Calculated properties

SrNi2Ir3 [P6/mmm, #191]
functional: r2SCAN
B0: 195 GPa

RbAg3In2 [Cmcm, #63]
functional: r2SCAN
D_calc: 6.68 g/cm³
energy relative to competing phases: 45 meV/atom
E_coh: 2.45 eV per atom
DOS at the Fermi level: 0.31 per eV per atom

KSrYWO6 [F-43m]
functional: r2SCAN
mean atomic volume: 14 A^3/atom

Ca2PdO4 [I4/mmm, #139]
functional: r2SCAN
shear modulus μ: 72 GPa
Young's modulus (Y): 185 GPa

Ti7TaC8 [Fm-3m, #225]
functional: r²SCAN, for the best-conducting or the mean polarisation
remark: above a zero of ε1 at 0.95 eV that is too damped to count
lowest plasmon energy ħω_p (highest-conductivity or averaged polarization): 11.81 eV

Ti2NbSb [P4/mmm, #123]
functional: PBEsol
shear modulus μ: 73 GPa
Young's modulus (Y): 187 GPa

K2AsS3 [P21/c, #14]
functional: HSE06
calculated electronic band gap: 2.9 eV

PtInGe [F-43m], (100) surface
functional: r²SCAN+rVV10
E_vac − EF: 4.7 eV

Li2SO4 [P21/c, #14]
functional: r²SCAN+rVV10
net magnetization: 0.0 μB/atom

Gd2ZrO5 [Cmcm, #63]
functional: r2SCAN
remark: without scattering by spins
aa component of the lattice thermal conductivity tensor at 300 K (BTE with r2SCAN force constants): 9.78 W/m-K
BTE-calculated b-direction phonon thermal conductivity κph at 300 K in r2SCAN: 6.52 W/m-K
lattice contribution to the c-axis thermal conductivity at 300 K from Boltzmann transport theory at the r2SCAN level: 10.86 W/m-K
mean κ_lat at 300 K with no phonon–isotope scattering (r2SCAN phonon BTE): 9.10 W/m-K
largest principal value of the r2SCAN BTE lattice thermal conductivity tensor at 300 K: 10.86 W/m-K

monazite LaPO4
functional: r2SCAN
D_calc: 5.03 g/cm³
energy relative to competing phases: -179 meV/atom
E_coh: 6.41 eV per atom
measured: density = 5.08 g/cm³ (monazite, calculated from cell)

Zr2TaC [R-3m]
functional: r2SCAN
logarithmic moment ω_log of the Eliashberg spectral function at the r2SCAN level: 9.2 meV
r2SCAN London penetration depth λL in the clean limit: 63 nm
intrinsic coherence length ξ0 from r²SCAN: 48 nm
r2SCAN superconducting gap anisotropy on the Fermi surface: 64 %
electron–phonon coupling constant times mean square phonon energy in r2SCAN: 315 meV²

SrAg4Si2 [Cmmm, #65], (150) facet
functional: r2SCAN
E_vac − EF: 3.7 eV

HfSnO4 [Cmmm, #65]
functional: HSE06
remark: with a line 86% as strong at 495 cm⁻¹
position of the strongest Raman peak above 50 cm⁻¹ (HSE06): 622 cm^-1

MnIrBr6 [C2/m, #12]
functional: time-dependent r²SCAN
main EELS peak energy (TDDFT): 20.8 eV

Mg2Pt2Ga [C2/c, #15], (111) facet
functional: r2SCAN
E_vac − EF: 3.6 eV

(C2SF7)(AsF6) [P21/c, #14]
functional: HSE06+D3
ΔHf: -1.8 eV per atom

zinc-blende CdSe [F-43m, #216]
functional: r2SCAN
B0: 52 GPa
measured: CdSe (P63mc): bulk modulus = 53 GPa

MgRu4Si3 [Im-3m]
functional: r2SCAN
net magnetization: 0.0 μB/atom

Y5Sc4GaGe3 [Cm, #8]
functional: r2SCAN
B0: 70 GPa

Mg2ZnP2 [P3m1, #156], (10-12) facet
functional: r²SCAN+rVV10
surface energy per unit area: 0.9 J/m²

Ca3(BO3)P [P63/mmc, #194]
functional: r²SCAN+rVV10
calculated electronic band gap: 2.9 eV

CaNi2Ge2 [I4/mmm, #139]
functional: a learned potential, Reuss's bound at 300 K, on a structure that the potential relaxed and DFT didn't
Reuss-averaged bulk modulus BR at 300 K (ML potential): 89.4 GPa

L21 Pd2MnSn
functional: r²SCAN, from the optical spectrum
Drude plasma energy ħω_p: 6.79 eV

WSi [P4/nmm, #129], (101) facet
functional: r2SCAN
surface energy per unit area: 2.7 J/m²

Sc4Ga3Sn [Imm2, #44]
functional: linear response in r²SCAN
EPC constant λ: 0.30

K3ScSi2O7 [P63/mmc, #194], start: r²SCAN
functional: GW (G0W0 from r²SCAN)
calculated electronic band gap: 6.4 eV

ilmenite-type CuVO3 [R-3, #148], start: r²SCAN, carriers: electrons
functional: G0W0 from r²SCAN, with spin-orbit coupling where it matters, at 300 K
m*_DOS (electrons, G0W0): 9.50 m0

211 MAX phase Cr2AlC
functional: r2SCAN
D_calc: 5.26 g/cm³
energy relative to competing phases: -14 meV/atom
E_coh: 4.67 eV per atom
DOS at the Fermi level: 0.44 per eV per atom
measured: density = 5.24 g/cm³ (theoretical (X-ray) density)

Zn4OS3 [P-43m]
functional: a thermal average over PBEsol's bands (fitted to HSE06's, with spin-orbit coupling)
hole transport effective mass m*σ from HSE06 bands: 1.092 m0

Cd2ZnO3 [Imm2, #44]
functional: DD-RSH-CAM with spin-orbit coupling
offset of the lowest direct gap above the band gap calculated with DD-RSH-CAM: 0.00 eV

Cu2ZnSiTeSe3 [P1, #1]
functional: HSE06
mean atomic volume: 23 A^3/atom